Computed values

| compound | symmetry | functional | remark | result |
|---|---|---|---|---|
| beta-NbH | - | r²SCAN | - | shear modulus 68 GPa; Young's modulus 182 GPa |
| Ge2As2Te5 | P-3m1, trigonal | r2SCAN+rVV10 | - | volume 27 Å³/atom |
| BiInO4 | I41md | HSE | - | calculated band gap 0.6 eV |
| hafnium titanium carbide HfTi5C3 | C2/m, monoclinic | r²SCAN | with most of the surface rearranged | elongation of the equilibrium shape 1.15; flatness of the equilibrium shape 1.02; share of the equilibrium shape on its main form of face 27 %; mean surface energy of the equilibrium shape 2.40 J/m²; formation energy of a 5 nm particle -0.441 eV per atom; sphericity of the equilibrium shape 0.94 |